First-principles data

Compound, Symmetry, Functional, Remark, ΔEf [eV atom⁻¹], measured
paramelaconite (Cu4O3), -, r²SCAN+D3(BJ)-ATM, -, -0.63, -
TiS, P-6m2, AM05, doubtful: it includes the strain energy of another functional's geometry, -1.56, TiS (P63/mmc): formation enthalpy -65 kcal/mol (298 K)
TiW2O8, P-3m1, r²SCAN+rVV10, -, -2.52, -
Ti8Ni2AgPd, I4/mmm, optB86b-vdW, doubtful: it includes the strain energy of another functional's geometry, -0.28, -
ScAuSe2, R-3m, DFT (PBEsol), -, -0.97, -
Au3Cd, Pm-3m, r²SCAN+rVV10+SOC, -, -0.15, -
TiMo3S6Te2, P3m1, r²SCAN+D3(BJ), -, -0.91, -
PtIrGe2, Pmc21, SevenNet-l3i5 (machine-learned potential), -, -0.41, -
MgZn3Se4, R3m, SCAN, doubtful: it includes the strain energy of another functional's geometry, -0.93, -
HfZrNi4, F-43m, DFT (r2SCAN), -, -0.42, -
LaCuN, P4/nmm, optPBE-vdW, -, -0.85, -
Na2LiSb, F-43m, MACE-MPA-0 (machine-learned potential), -, -0.47, -